Simulation summary

Compound, Symmetry, System, Theory, Remark, Magnetic moment [μB/atom]
ZnRh2, Fd-3m, on the lattice of MgRh2, GGA-PBEsol, doubtful, 0.0